Compound & Space group & Case & Method & Calculated E$_g$ [eV] & experiment \\
\hline
B-Ta$_2$O$_5$ & C2/c & -4.5% strain along [100], no Poisson relaxation & r2SCAN & 3.87 & unstrained Ta2O5 (phase not stated): band gap = 4.2 eV (300 K) \\